First-principles data

| Compound | Case | Method | Remark | Result |
|---|---|---|---|---|
| amorphous SiO2 with 4.1 OH per nm² | reaction [C2H3O2]* + CoCp(CO)2 → [C2H3O2]Co(C5H5)(CO)* + CO (CoCp(CO)2 = dicarbonyl(cyclopentadienyl)cobalt) at a full inhibitor layer of acetic acid (bound by AcOH + OH* → C2H3O2* + H2O; 3.4 per nm²), less one molecule per cell,, 1.45 nm² cell, gas at 10 Pa | transition-state theory on rev-vdW-DF2//r²SCAN+rVV10 | not checked against measurements; a structure isn't fully relaxed; an unconfirmed saddle; one patch of a glass that a learned potential made; the slab has a lower form; with estimated vibrations | log10(r_net / s⁻¹) per site at 150 °C, competing reactions neglected -16.9; log10(r_net / s⁻¹) per site at 250 °C, competing reactions neglected -13.7; log10(r_net / s⁻¹) per site at 350 °C, competing reactions neglected -11.6 |
| amorphous HfO₂ with 6.7×10¹⁴ OH/cm² | reaction O-H* + HfCp(OMe)3 → O-Hf(OMe)3* + CpH (HfCp(OMe)3 = (cyclopentadienyl)trimethoxohafnium) at a full inhibitor layer of aniline (bound by aniline + OH* → C6H6N* + H2O; 4.2 per nm²), less one molecule per cell,, 1.19 nm² supercell | ωB97M-V//r²SCAN+rVV10 | not checked against measurements; one patch of a glass that a learned potential made | ΔE_rxn (separated reactants → adsorbed products) -1.06 eV; E(separated products) − E(separated reactants) -0.78 eV |
| bare TiN(100) | reaction Y(MeCp)3 → C18H20Y* + H* (by C-H scission, on the surface's metal atoms; Y(MeCp)3 = tris(methylcyclopentadienyl)yttrium) at a full inhibitor layer of aniline (bound by aniline → C6H6N* + ½ H2; 4.5 per nm²), less one molecule per cell,, 1.78 nm² cell | rev-vdW-DF2//r²SCAN+rVV10 | not checked against measurements; other bonds change too | ΔE_rxn (separated reactants → adsorbed products) 1.10 eV |
| bare molybdenum(110) | reaction MoO2Cl2 → MoOCl2* + O* at a full inhibitor layer of (dimethylamino)dimethyl(octyl)silane (bound by SiMe2(nOct)(NMe2) → SiC12H28N* + ½ H2; 2.6 per nm²), 1.54 nm² supercell | rev-vdW-DF2//r²SCAN+rVV10 | not checked against measurements; the top may be a constrained point on the way into the layer | energy of the transition state with respect to the separated reactants -0.32 eV; ETS(inhibited) − ETS(uninhibited), each at its best site 4.32 eV |
| bare W(110) | reaction SiH3(NiPr2) → SiH3* + NiPr2* (SiH3(NiPr2) = (diisopropylamino)silane) at a full inhibitor layer of aniline (bound by aniline → C6H6N* + ½ H2; 2.7 per nm²), 1.48 nm² cell, gas at 10 Pa | transition-state theory on rev-vdW-DF2//r²SCAN+rVV10 | not checked against measurements; from a constrained structure, not a true saddle; other bonds change too; the inhibitors move aside, over an unknown barrier; the product can fall back, so it assumes a further step that takes 1 s; with estimated vibrations | log10(r_net / s⁻¹) per site at 150 °C, competing reactions neglected -26.7; log10(r_net / s⁻¹) per site at 250 °C, competing reactions neglected -22.1; log10(r_net / s⁻¹) per site at 350 °C, competing reactions neglected -20.7 |
| bare copper(111) | bis(ethylcyclopentadienyl)ruthenium adsorbed on a full inhibitor layer of 1,3-diisopropylimidazol-2-ylidene (bound by IiPr → IiPr*; 1.3 per nm²), 1.48 nm² supercell | r²SCAN+rVV10 | - | shortest H(molecule)–H(inhibitor) distance 2.14 angstrom; precursor Ru height relative to the top of the undisturbed layer (highest heavy atom) 1.8 angstrom; net Bader charge on the adsorbed molecule -0.02 e |
| bare ruthenium(0001) | bis(ethylcyclopentadienyl)ruthenium adsorbed on a full inhibitor layer of p-toluidine (bound by toluidine → C7H8N* + ½ H2; 1.9 per nm²), less one molecule per cell,, 1.57 nm² supercell | transition-state theory on optB88-vdW//r²SCAN+rVV10 | not checked against measurements; with estimated vibrations | activation energy for molecular desorption from the Arrhenius equation at 250 °C 2.18 eV; log10(k_des/s⁻¹) for molecular desorption at 150 °C -7.5; log10(k_des/s⁻¹) for molecular desorption at 250 °C -2.5; log10(k_des/s⁻¹) for molecular desorption at 350 °C 0.8 |
| native cobalt oxide, modelled as wurtzite CoO(0001) with 5.7 bridging OH/nm² | H2O adsorbed on a full inhibitor layer of 3-hexyne (bound by hexyne + H* → C6H11*; 2.8 per nm²), 1.40 nm² supercell | rev-vdW-DF2//r²SCAN+rVV10 | r2SCAN+rVV10 missed its lab check on layers' densities and losses; includes a rearrangement of the surface; this method nearly closes the oxide's gap | molecular E_ads, negative for exothermic adsorption -0.72 eV |
| (0001) face of 4H-SiC with a single hydrogen atom on every outermost silicon | reaction Mo(PhEt)2 → Mo(PhEt)* + PhEt (Mo(PhEt)2 = bis(ethylbenzene)molybdenum), A = 0.98 nm², P = 10 Pa | transition-state theory on r²SCAN+rVV10 | this method missed its lab check on sticking probabilities; a lower path may exist; on the hexagonally stacked one of this polytype's two terraces | log10 of the back-reaction rate constant in s⁻¹ at 250 °C 9.2 |
| Si(100)-(2×1), with one NH2 and one H on each dimer, and every NH2 on the same side of the row | reaction N-H* + HfCp(NMe2)3 → N-Hf(NMe2)3* + CpH (HfCp(NMe2)3 = (cyclopentadienyl)tris(dimethylamido)hafnium), 1.18 nm² cell, gas at 10 Pa | transition-state theory on r²SCAN+rVV10 | this method missed its lab check on sticking probabilities; a higher saddle may lie on the way; crowded by its periodic images; with estimated vibrations | log10 of the attempt frequency for reaction from the adsorbed state in s⁻¹ at 250 °C 10.4; log10 of the surface reaction rate constant relative to the adsorbed state, k in s⁻¹, T = 250 °C -4.3 |